DFT results

Ca2NiN2 in C2/m, +1% uniaxial strain along [010], other dimensions held by optB88-vdW -> density of states within about 0.2 eV of the Fermi energy 0.379 states/eV per atom
Sn2Te3 in R-3m, +1.5% biaxial strain in the (0001) plane by DFT-HSE06 -> density of states within about 0.2 eV of the Fermi energy 0.297 states/eV per atom
CdTa2Mo in P4/mmm by vdW-DF-C09 (remark: doubtful) -> density of states within about 0.2 eV of the Fermi energy 0.374 states/eV per atom, mean magnitude of the group velocity on the Fermi surface 3.339 10⁵ m/s
Ti2Al2C3 in C2/m, on the lattice of Hf2Al2C3 by DFT (LDA) -> density of states within about 0.2 eV of the Fermi energy 0.532 states/eV per atom
AgF3 in C2/m by r2SCAN+D3(BJ) (remark: doubtful: a missing or small moment may come from starting with too little spin, or none) -> density of states within about 0.2 eV of the Fermi energy 0.487 states/eV per atom
HNiSe2 in Pmn21, on the lattice of HNiS2 by r2SCAN+rVV10 -> density of states within about 0.2 eV of the Fermi energy 0.285 states/eV per atom
La3Te4 in R-3m, on the lattice of La3Se4 by r2SCAN+rVV10 -> density of states within about 0.2 eV of the Fermi energy 0.313 states/eV per atom, arithmetic mean of the Voigt and Reuss shear moduli 20.90 GPa, Hill-averaged Young's modulus 57.67 GPa, elastic stiffness coefficient c11 106.8 GPa, elastic stiffness coefficient c12 53.34 GPa, elastic stiffness coefficient c13 74.68 GPa
VSnO2 in R-3m by DFT-HSE06 -> density of states within about 0.2 eV of the Fermi energy 0.107 states/eV per atom, spin polarization near the Fermi level 8.66 %, maximum site-projected spin moment 1.694 μB
TlPrS2 in R-3m, on the lattice of KPrS2 by TM (remark: doubtful: the cells may be in different spin or electronic states, so their differences needn't come from the stated change) -> density of states within about 0.2 eV of the Fermi energy 2.128 states/eV per atom, mean magnitude of the group velocity on the Fermi surface 0.446 10⁵ m/s
Ag4Co in Ibam by MS1 -> density of states within about 0.2 eV of the Fermi energy 0.373 states/eV per atom, spin polarization near the Fermi level -22.95 %, maximum site-projected spin moment 2.006 μB
CoPt2Cu3 in Pmmm by PBEsol+SOC -> density of states within about 0.2 eV of the Fermi energy 0.735 states/eV per atom, maximum site-projected spin moment 1.818 μB, maximum absolute m_orb over all atomic sites 0.069 μB
Ni3Fe in P63/mmc by DFT (LDA) -> density of states within about 0.2 eV of the Fermi energy 0.807 states/eV per atom, spin polarization near the Fermi level -58.79 %, maximum site-projected spin moment 2.682 μB, MAE per atom (> 0 for easy axis) 0.045 meV/atom, K_MCA (> 0 for an easy axis) 0.706 MJ/m³, orbital moment m_orb of the most strongly magnetic element 0.041 μB [lab value: Ni3Fe (Pm-3m): ordered moment = 3 μB (for Fe, ordered alloy, approximate value, neutron scattering); Ni3Fe (Pm-3m): magnetic anisotropy constant = -0.0025 MJ/m³ (slowly cooled, ordered)]
A15 V3Co, -2% biaxial strain in the (110) plane by DFT-r2SCAN -> density of states within about 0.2 eV of the Fermi energy 0.649 states/eV per atom, E(ε) − E(0) 13.13 meV/atom, average of the two in-plane principal stresses (tension taken as positive) -8.829 GPa
Zr2Sn in P4/nmm, on the lattice of Zr2Ge by WC -> density of states within about 0.2 eV of the Fermi energy 0.619 states/eV per atom
Re2S2SeTe in Pm by DFT-HSE06 -> density of states within about 0.2 eV of the Fermi energy 0.244 states/eV per atom
Mn4HgGaC2 in P-6m2 by SCAN -> density of states within about 0.2 eV of the Fermi energy 0.347 states/eV per atom, spin polarization near the Fermi level -28.52 %, maximum site-projected spin moment 2.860 μB